| crystal | space group | functional | remark | result |
|---|---|---|---|---|
| ScTiIn | Cmcm, No. 63 | r²SCAN | - | Sc 3d electron count per atom (filled states) 1.9; centre of gravity of the occupied Sc 3d states with respect to the Fermi energy -1.30 eV; Ti 3d electron count per atom (filled states) 2.9; centre of gravity of the occupied Ti 3d states with respect to the Fermi energy -0.98 eV; In 5s electron count per atom (filled states) 1.2; centre of gravity of the occupied In 5s states with respect to the Fermi energy -5.93 eV |
| Sr5Bi2 | C2/c | r2SCAN+rVV10 | - | density of states at the Fermi energy including spin-orbit interaction 0.41 per eV per atom |
| Zr₃MnCo₇Ir | R3m, No. 160 | r²SCAN | - | maximum ρλ over the transport axes 20.1 ×10⁻¹⁶ Ω m²; spin polarization of the current 4 % |
| CsNaMoBr₆ | P312, No. 149 | r2SCAN+U+rVV10 | - | ΔE_hull 108 meV per atom; density ρ 3.51 g/cm3 |
| Rb₂Tb₂PuS₆ | C2/m, No. 12 | r2SCAN+rVV10 | 4f levels left out | ΔE_hull 24 meV per atom; density ρ 4.75 g/cm3; net non-4f magnetic moment 0.00 μB per formula unit |
| CaNi4Ag | F-43m | r²SCAN | - | volume 14 Å³ per atom |
| niobium dioxide | P1̄, No. 2 | r²SCAN | - | average Bader charge of Nb 2.44 e; average Bader charge of O -1.22 e |
| Li₂UPd₅ | I4/mmm, No. 139 | r²SCAN | - | theoretical band gap 0.0 eV |